Calculated properties

DFT (r2SCAN) gives interstitial O at the Σ3 (111)[1-10] symmetric tilt grain boundary in CsCl-type RuAl (3.24 solute atoms per nm²) a shortest oxygen-aluminum distance of 1.88 Å, a shortest oxygen-ruthenium distance of 2.28 Å, a net atomic charge of the O solute from Bader analysis of -1.56 e and a grain boundary expansion relative to the clean boundary, measured along the boundary normal of 0.04 Å.

DFT (r2SCAN) gives O at the asymmetric 31° grain boundary (-5 -3 4)/(-3 2 1) in θ-CuAl2 (lowest arrangement found, 5.44 solute atoms per nm²) (remark: the solute changed the boundary's structure) a shortest oxygen-aluminum distance of 1.77 Å and a mean Voronoi cell volume of solute O of 11.5 Å³.

DFT (r2SCAN) predicts that interstitial O in PtAl2 [Fm-3m] (most stable site, O next to 2 Al and 1 Pt) has a shortest oxygen-aluminum distance of 1.73 Å, a shortest oxygen-platinum distance of 2.18 Å and a distance from O to the nearest ideal Al lattice site of 1.49 Å.

DFT (r2SCAN) predicts that the F-O pair (F off-centre on a vacant Al site and interstitial O) in Al [Fm-3m] (108-site supercell, 2.33 Å apart, sharing 2 host neighbours, F beside 3 Al, O beside 4 Al) has a shortest oxygen-aluminum distance of 1.86 Å.

DFT (r2SCAN) predicts that the O interstitial at the asymmetric Σ75 (3 -4 0)/(2 -11 10) GB (θ = 52.2°) in CsCl-structured NiAl (site ranked 128 of 141 from the most stable by a learned potential, 0.81 solute atoms per nm²) (remark: may depend on the cell's size) has a shortest oxygen-aluminum distance of 1.76 Å and an oxygen solute atomic volume from Voronoi tessellation of 8.7 Å³.